First-principles data

[r2SCAN+D3(BJ)-ATM+SOC] WMo2Pt (space group P4_2/mmc, #131), on the lattice of TiMo2Pt: electronic density of states near the Fermi level (within about 0.2 eV) = 0.906 states/eV per atom
[HSE03+SOC] FrLaO2 (space group P6_3/mmc, #194): calculated Eg^dir = 3.799 eV
[optB88-vdW] ZrTaSi (space group I4/mmm) (remark: without LO-TO splitting): top zone-centre optical mode = 340 cm⁻¹
[LAK] rock salt ZrO (space group Fm-3m, #225): electronic density of states near the Fermi level (within about 0.2 eV) = 0.487 states/eV per atom, average vF = 7.234 10⁵ m/s
[HSE06+D3(BJ)] Zr3S3SeTe2 (space group Cm, #8), +1.5% biaxial strain in the (001) plane: calculated Eg^dir = 1.042 eV
[LDA] Ga3AlSb4 (space group Amm2): cell volume per atom = 27.9 Å³ per atom
[vdW-DF3-opt1] Ti2PtAl3 (space group Cmmm, #65): cell volume per atom = 15.2 Å³ per atom
[r2SCAN+rVV10] Ca3Fe2PbO9 (space group P-3m1, #164): E_f = -2.07 eV/atom